Calculated properties

zinc-blende InAs (F-43m), Rh on In's site by r2SCAN+rVV10 (remark: this charge state isn't settled) -> Bader charge of the Rh atom (defect charge +2) -0.03 e, Bader charge of the Rh atom (defect charge 0) -0.09 e
alpha-GeTe (R3m), Rh on Ge's site by r2SCAN+rVV10 (remark: this charge state isn't settled) -> Bader charge of the Rh atom (defect charge 0) -0.01 e, Bader charge of the Rh atom (defect charge -3) -0.47 e
indium gallium zinc oxide (R3m, no. 160), point defect Rh_Zn by DFT (r2SCAN) -> Bader charge of the Rh atom (defect charge +3) 1.73 e, Bader charge of the Rh atom (defect charge +2) 1.54 e, Bader charge of the Rh atom (defect charge +1) 1.33 e, Bader charge of the Rh atom (defect charge 0) 0.98 e
monoclinic hafnia (P21/c, no. 14), point defect Rh_Hf by DFT (r2SCAN) -> Bader charge of the Rh atom (defect charge +2) 1.93 e, Bader charge of the Rh atom (defect charge +1) 1.82 e, Bader charge of the Rh atom (defect charge 0) 1.67 e, Bader charge of the Rh atom (defect charge -1) 1.39 e, Bader charge of the Rh atom (defect charge -3) 0.60 e
zinc-blende AlAs (F-43m), Rh on Al's site by DFT (r2SCAN) (remark: this charge state isn't settled) -> Bader charge of the Rh atom (defect charge 0) -0.06 e, Bader charge of the Rh atom (defect charge -1) 0.03 e
β-silicon nitride, point defect Rh_Si by DFT (r2SCAN) -> Bader charge of the Rh atom (defect charge +1) 1.31 e, Bader charge of the Rh atom (defect charge 0) 1.19 e, Bader charge of the Rh atom (defect charge -1) 1.04 e, Bader charge of the Rh atom (defect charge -2) 0.85 e, Bader charge of the Rh atom (defect charge -4) -0.14 e, Bader charge of the Rh atom (defect charge -5) -0.42 e